rock-salt GaN co-doped with 25 at.% Zn and 8.33 at.% Mo (cation basis), fully relaxed, single Ga32Zn12Mo4N48 SQS by DFT (r2SCAN) (remark: the same calculation in r2SCAN+rVV10 missed its lab check; an electronic state is unsure; a structure has almost no gap, so the k-mesh may be too coarse) => energy relative to the wurtzite phase 672.0 meV per formula unit
elementary step RuF5* → RuF4* + F* on the Al termination of RuAl(100) at 14.9 nm⁻² H precoverage, periodic surface cell of 1.07 square nanometres by harmonic transition-state theory on r2SCAN+rVV10//rev-vdW-DF2 (remark: the same calculation in rev-vdW-DF2 missed its lab check on clean surfaces' barriers; the layer rearranges into a higher form than its reference, and a lower one may exist; may be too fast, as any rise to the separated fragments isn't counted) => log10 of the forward rate constant in s⁻¹ (200 °C) 6.7, log10 of the forward rate constant in s⁻¹ (300 °C) 7.9, log10 of the forward rate constant in s⁻¹ (400 °C) 8.8
O dangling bond (backed by one Al and one H) near the interface of amorphous Al2O3 on monolayer WSe2, 0.9 Å into the amorphous Al2O3 from interface 2, total charge 0, reaction: O-H + H′2 → O-H′ + HH′ by HSE06+D3(BJ) (remark: one path at one site in one model; an end point may not be fully relaxed; more than one step, with one saddle converged; not checked against measurements) => forward barrier 1.67 eV, reverse barrier 1.67 eV
near-interface O vacancy in SiO2/Si(001), 0.1 Å into the Si from interface 1, total charge 0, reaction: Si-Si + HCl → Si-Cl + H-Si by DFT (r2SCAN) (remark: one path at one site in one model; only H's modes are counted; not checked against measurements) => zero-point correction to the forward barrier (with hydrogen) -0.077 eV, zero-point correction to the forward barrier (with deuterium) -0.054 eV, zero-point correction to the reverse barrier (with hydrogen) -0.110 eV, zero-point correction to the reverse barrier (with deuterium) -0.078 eV, zero-point correction to the reaction energy (with hydrogen) 0.033 eV, zero-point correction to the reaction energy (with deuterium) 0.023 eV
Ge(100)-(2×1), with one SH and one H on each dimer, and every SH on the same side of the row, reaction S-H* + Si2Cl6 → S-Si(SiCl3)Cl2* + HCl (first ligand exchange; SiCl3 = trichlorosilyl), 1.28 nm² cell by r2SCAN+rVV10 => length of the new Si-S bond in the product 2.10 Å
ZnInGaO4 (space group R3m), Sr on Ga's site, ordered model, charge -1, no free-carrier scattering, 1e20 defects/cm³, averaged over directions by HSE06 (partly with r2SCAN force constants) + T-matrix and Boltzmann transport (remark: the same calculation in r2SCAN missed its lab check on dopants that give free carriers; the defect's scattering is probably a little low; the real, disordered material conducts heat much less well) => lattice thermal conductivity at 300 K (with only the defect's force-constant change) 19.4 W/(m K)
W replacing Si at the (131) twin boundary in C54-phase TiSi2, areal solute density 1/0.73 nm⁻², indices referred to a cell with a < b < c by DFT-PBEsol (remark: not checked against measurements) => Rice-Wang change in the work of separation per solute atom (negative if embrittling) (solute at its most stable site on either fracture surface) 0.08 eV
an extra Mo atom in amorphous ZrSiO4, charge +5, Fermi level at mid-gap, mean over cells' lowest sites by DFT (r2SCAN) (remark: not checked against measurements; a learned potential made the glass) => solution energy (against bulk Mo) 1.99 eV, solution energy (against a free Mo atom) -3.63 eV